DFT results

Calculations on cubic GaAs (gallium arsenide) in F-43m ([100] tensile test at a constant confining pressure of 4 GPa, other stresses relaxed, stress and strain measured from the hydrostatically compressed state) with DFT-r2SCAN yield an interatomic distance of the most elongated Ga-As neighbor pair at 27.5% strain in tension of 2.569 Å, an interatomic distance of the most elongated Ga-As neighbor pair at 30% strain in tension of 2.585 Å and an interatomic distance of the most elongated Ga-As neighbor pair at 32.5% strain in tension of 2.598 Å.